Simulation summary

Calculations on the reaction C6H13S* + H* → HexSH at a full inhibitor layer of hexanethiol (bound by HexSH + OH* → C6H13S* + H2O; 4.5 per nm²) on a-Al2O3 slab with 7.2 surface OH per nm² (1.11 nm² cell) with transition-state theory on HSE06-D3(BJ)//r²SCAN+rVV10 (remark: r2SCAN+rVV10 missed its lab check on layers' densities and losses; one patch of a glass that a learned potential made; the slab has a lower form) yield an Arrhenius Ea of the forward reaction at 250 °C of 0.96 eV, a log10 of the forward reaction rate constant in s⁻¹, T = 250 °C of 4.1, a decadic logarithm of the reverse reaction rate constant, k in s⁻¹, at 250 °C of 5.9, a −kB d ln k_des/d(1/T) of the gaseous product at 250 °C of 1.32 eV and a log10(k_des/s⁻¹) of the gaseous product at 250 °C of 6.6.
With transition-state theory on HSE06-D3(BJ)//r²SCAN+rVV10, we obtain for the reaction C2H5O* → C2H4 + O* + H* at a full inhibitor layer of ethanol (bound by EtOH + OH* → C2H5O* + H2O; 4.5 per nm²) on hydroxylated ZrO2(-111) in the monoclinic phase, with 4.5 bridging OH/nm² (1.33 nm² cell) (remark: r2SCAN+rVV10 missed its lab check on layers' densities and losses) an Arrhenius Ea of the forward reaction at 250 °C of 1.65 eV, a log10 of the forward reaction rate constant in s⁻¹, T = 250 °C of -3.1, a decadic logarithm of the reverse reaction rate constant, k in s⁻¹, at 250 °C of 4.6, a −kB d ln k_des/d(1/T) of the gaseous product at 250 °C of 0.32 eV and a log10(k_des/s⁻¹) of the gaseous product at 250 °C of 12.6.
Calculations on the reaction C2H2N3* + H* → triazole at a full inhibitor layer of 1,2,4-triazole (bound by triazole + OH* → C2H2N3* + H2O; 4.2 per nm²) on a-HfO2 slab with 6.7 surface OH per nm² (1.19 nm² cell) with transition-state theory on optB88-vdW//r²SCAN+rVV10 (remark: r2SCAN+rVV10 missed its lab check on layers' densities and losses; one patch of a glass that a learned potential made; other bonds change too) yield an Arrhenius Ea of the forward reaction at 250 °C of 0.99 eV, a log10 of the forward reaction rate constant in s⁻¹, T = 250 °C of 4.2, a decadic logarithm of the reverse reaction rate constant, k in s⁻¹, at 250 °C of 4.8, a −kB d ln k_des/d(1/T) of the gaseous product at 250 °C of 1.50 eV and a log10(k_des/s⁻¹) of the gaseous product at 250 °C of 2.8.
Calculations on the reaction C8H17S* → C8H17* + S* at a full inhibitor layer of 1-octanethiol (bound by OctSH → C8H17S* + ½ H2; 6.1 per nm²) on clean (111) surface of copper (1.48 nm² cell) with transition-state theory on optB88-vdW//r²SCAN+rVV10 (remark: r2SCAN+rVV10 missed its lab check on layers' densities and losses) yield an Arrhenius Ea of the forward reaction at 250 °C of 1.37 eV, a log10 of the forward reaction rate constant in s⁻¹, T = 250 °C of -0.2 and a log10 of the forward turnover frequency in s⁻¹ at 250 °C, neglecting the reverse reaction of -0.2.
Calculations on the reaction C4H9S* → C4H8 + SH* at a full inhibitor layer of butanethiol (bound by BuSH → C4H9S* + ½ H2; 5.9 per nm²) on clean (110) surface of molybdenum (1.54 nm² cell) with transition-state theory on optB88-vdW//r²SCAN+rVV10 (remark: r2SCAN+rVV10 missed its lab check on layers' densities and losses; a higher saddle may lie on the way; with estimated vibrations) yield an Arrhenius Ea of the forward reaction at 250 °C of 1.56 eV, a log10 of the forward reaction rate constant in s⁻¹, T = 250 °C of -1.8 and a decadic logarithm of the reverse reaction rate constant, k in s⁻¹, at 250 °C of 7.9.
With transition-state theory on r²SCAN+rVV10, we obtain for the reaction C5HF6O2* + H* → Hhfac at a full inhibitor layer of hexafluoroacetylacetone (enol) (bound by Hhfac + NH2* → C5HO2F6* + NH3; 1.7 per nm²) on amorphous Si3N4 with 4.3 NH2 and 4.3 NH per nm² (1.16 nm² cell) (remark: this method missed its lab check on layers' densities and losses; its edge-sharing tetrahedra may be unusually reactive; one patch of a glass that a learned potential made; the slab has a lower form) an Arrhenius Ea of the forward reaction at 250 °C of 3.78 eV, a log₁₀(Af/s⁻¹) at 250 °C of 13.3, a log10 of the forward reaction rate constant in s⁻¹, T = 250 °C of -23.1, a decadic logarithm of the reverse reaction rate constant, k in s⁻¹, at 250 °C of 8.6, a −kB d ln k_des/d(1/T) of the gaseous product at 250 °C of 0.72 eV and a lg(A/s⁻¹), desorption of the gaseous product, T = 250 °C of 17.6.
With transition-state theory on optB88-vdW//r²SCAN+rVV10, we obtain for the reaction C2F3O2* + H* → CF3COOH at a full inhibitor layer of CF3COOH (bound by CF3COOH + OH* → C2O2F3* + H2O; 3.4 per nm²) on a-SiO2 slab with 4.1 surface OH per nm² (1.45 nm² cell) (remark: r2SCAN+rVV10 missed its lab check on layers' densities and losses; a lower path may exist; one patch of a glass that a learned potential made; the products lie above the transition state; the slab has a lower form) an Arrhenius Ea of the forward reaction at 250 °C of 0.47 eV and a log10 of the forward reaction rate constant in s⁻¹, T = 250 °C of 7.7.